Calculations on Ti6FeSi2 (P-62m) with DFT-r2SCAN yield a 3d-projected local density of states at the Fermi level per eV per titanium atom of 0.87, a 3d-projected local density of states at the Fermi level per eV per iron atom of 0.75 and a 3p-projected local density of states at the Fermi level per eV per silicon atom of 0.14. Calculations on Sr3Mg2Sb4 (C2/m) with r2SCAN+rVV10 yield a 4d-projected local density of states at the Fermi level per eV per strontium atom of 0.089, a 5s-projected local density of states at the Fermi level per eV per antimony atom of 0.011 and a 5p-projected local density of states at the Fermi level per eV per antimony atom of 0.15. Calculations on Al3 Au4 Ga1 La2 (P4̄m2, no. 115) with DFT-r2SCAN yield a 5d-projected local density of states at the Fermi level per eV per lanthanum atom of 1.04, a 4f-projected local density of states at the Fermi level per eV per lanthanum atom of 0.097, a 5d-projected local density of states at the Fermi level per eV per gold atom of 0.11, a 4s-projected local density of states at the Fermi level per eV per gallium atom of 0.028, a 4p-projected local density of states at the Fermi level per eV per gallium atom of 0.35 and a 3p-projected local density of states at the Fermi level per eV per aluminum atom of 0.52. With DFT-r2SCAN, we obtain for Ca2MgGa4Al3 (P-4m2) a 3d-projected local density of states at the Fermi level per eV per calcium atom of 0.17, a 4s-projected local density of states at the Fermi level per eV per gallium atom of 0.040, a 4p-projected local density of states at the Fermi level per eV per gallium atom of 0.24 and a 3p-projected local density of states at the Fermi level per eV per aluminum atom of 0.11.